DFT results

[r²SCAN+rVV10] bare Ir(111), surface Ir atom (bonded to 9 Ir, and to Ta of the adsorbate; 0.1 Å above the adsorbate-free surface's top heavy atom) beside the adsorbed product of the step TaCl5 → TaCl4* + Cl*, coverage 0.98 per nm² (remark: the product may have lower forms): shortest bond length Ir-Ir = 2.65 Å, longest bond length Ir-Ir = 2.84 Å, bond length Ir-Ta (to the adsorbate) = 2.39 Å